Simulation summary

PET-MAD-S 1.6 (machine-learned potential) gives BaSr3Pd [I4mm] an elastic stiffness coefficient c<sub>44</sub> of 8.38 GPa, a Hill-averaged Poisson ratio of 0.234, a v<sub>L</sub> (polycrystal) of 2.723 km s⁻¹, a S-wave velocity of the polycrystalline material of 1.605 km s⁻¹ and a Debye temperature derived from elastic moduli of 146.6 K.

PET-OMat-S (machine-learned potential) gives MnNbO3 [R-3c] an elastic stiffness coefficient c<sub>44</sub> of 27.65 GPa, a Hill-averaged Poisson ratio of 0.428, a v<sub>L</sub> (polycrystal) of 6.223 km s⁻¹, a S-wave velocity of the polycrystalline material of 2.209 km s⁻¹ and a Debye temperature derived from elastic moduli of 325.2 K.

SevenNet-l3i5 (machine-learned potential) gives tetragonal Mo<sub>3</sub>Mn<sub>2</sub> [P4/mmm] an elastic stiffness coefficient c<sub>44</sub> of 108.2 GPa, a Hill-averaged Poisson ratio of 0.325, a v<sub>L</sub> (polycrystal) of 5.576 km s⁻¹, a S-wave velocity of the polycrystalline material of 2.841 km s⁻¹ and a Debye temperature derived from elastic moduli of 394.6 K.

MACE-MPA-0 (machine-learned potential) predicts that Mg3Y3PtAgAl [P-6, No. 174] has an elastic stiffness coefficient c<sub>44</sub> of 45.83 GPa, a Hill-averaged Poisson ratio of 0.314, a v<sub>L</sub> (polycrystal) of 4.182 km s⁻¹, a S-wave velocity of the polycrystalline material of 2.180 km s⁻¹ and a Debye temperature derived from elastic moduli of 254.8 K.

DFT (PBEsol) gives tetragonal LaCoSn [P4/nmm] an elastic stiffness coefficient c<sub>44</sub> of 8.03 GPa and a Hill-averaged Poisson ratio of 0.350.

PBEsol+D3(BJ) predicts that tetragonal GaBP<sub>2</sub> [P-4m2] has an elastic stiffness coefficient c<sub>44</sub> of 97.56 GPa, a Hill-averaged Poisson ratio of 0.231, an empirically estimated Vickers hardness of 12.26 GPa, a v<sub>L</sub> (polycrystal) of 7.767 km s⁻¹, a S-wave velocity of the polycrystalline material of 4.594 km s⁻¹ and a Debye temperature derived from elastic moduli of 609.2 K.

SevenNet-l3i5 (machine-learned potential) predicts that trigonal Ti<sub>5</sub>Cu<sub>7</sub> [P-3m1] has an elastic stiffness coefficient c<sub>44</sub> of 33.94 GPa, a Hill-averaged Poisson ratio of 0.367, a v<sub>L</sub> (polycrystal) of 5.477 km s⁻¹, a S-wave velocity of the polycrystalline material of 2.509 km s⁻¹ and a Debye temperature derived from elastic moduli of 349.4 K.

MACE-MPA-0 (machine-learned potential) gives tetragonal Ti<sub>2</sub>Co<sub>3</sub>Al [P4/mmm] an elastic stiffness coefficient c<sub>44</sub> of 84.80 GPa, a Hill-averaged Poisson ratio of 0.327, a v<sub>L</sub> (polycrystal) of 6.280 km s⁻¹, a S-wave velocity of the polycrystalline material of 3.188 km s⁻¹ and a Debye temperature derived from elastic moduli of 455.5 K.

r2SCAN meta-GGA predicts that CoIr2In3 [P-3m1] (remark: doubtful) has an elastic stiffness coefficient c<sub>44</sub> of 42.31 GPa, an orbital moment m<sub>orb</sub> of the most strongly magnetic element of 0.037 μ_B, a Hill-averaged Poisson ratio of 0.365, a v<sub>L</sub> (polycrystal) of 4.176 km s⁻¹, a S-wave velocity of the polycrystalline material of 1.924 km s⁻¹ and a Debye temperature derived from elastic moduli of 253.4 K.

PET-OMat-S (machine-learned potential) predicts that hexagonal Mg<sub>2</sub>PdAl [P6<sub>3</sub>/mmc] has an elastic stiffness coefficient c<sub>44</sub> of 43.57 GPa, a Hill-averaged Poisson ratio of 0.261, a v<sub>L</sub> (polycrystal) of 5.666 km s⁻¹, a S-wave velocity of the polycrystalline material of 3.223 km s⁻¹ and a Debye temperature derived from elastic moduli of 405.1 K.

DFT (PBEsol) predicts that MgPdNiIn [F-43m] has an elastic stiffness coefficient c<sub>44</sub> of 74.68 GPa and a Hill-averaged Poisson ratio of 0.376.

MACE-MPA-0 (machine-learned potential) gives LaGdGeN2O2 [P3m1] an elastic stiffness coefficient c<sub>44</sub> of 0.49 GPa and a Hill-averaged Poisson ratio of 0.430.

PET-MAD-S 1.6 (machine-learned potential) predicts that trigonal Mo<sub>2</sub>TiSiC<sub>4</sub> [P3m1] has an elastic stiffness coefficient c<sub>44</sub> of 52.50 GPa, a Hill-averaged Poisson ratio of 0.351, a v<sub>L</sub> (polycrystal) of 7.221 km s⁻¹, a S-wave velocity of the polycrystalline material of 3.459 km s⁻¹ and a Debye temperature derived from elastic moduli of 502.8 K.

PET-OMAD-S (machine-learned potential) predicts that ScTaBi [I4/mmm] has an elastic stiffness coefficient c<sub>44</sub> of 31.28 GPa, a Hill-averaged Poisson ratio of 0.315, a v<sub>L</sub> (polycrystal) of 3.737 km s⁻¹, a S-wave velocity of the polycrystalline material of 1.944 km s⁻¹ and a Debye temperature derived from elastic moduli of 232.7 K.

MACE-MPA-0 (machine-learned potential) gives trigonal Ba<sub>3</sub>La<sub>6</sub>CoIr<sub>2</sub> [P-31m] an elastic stiffness coefficient c<sub>44</sub> of 8.57 GPa, a Hill-averaged Poisson ratio of 0.307, a v<sub>L</sub> (polycrystal) of 2.523 km s⁻¹, a S-wave velocity of the polycrystalline material of 1.331 km s⁻¹ and a Debye temperature derived from elastic moduli of 130.5 K.

PET-MAD-S 1.6 (machine-learned potential) gives trigonal CsHgAlF<sub>6</sub> [P312] an elastic stiffness coefficient c<sub>44</sub> of 13.43 GPa, a Hill-averaged Poisson ratio of 0.362, a v<sub>L</sub> (polycrystal) of 3.243 km s⁻¹, a S-wave velocity of the polycrystalline material of 1.506 km s⁻¹ and a Debye temperature derived from elastic moduli of 188.8 K.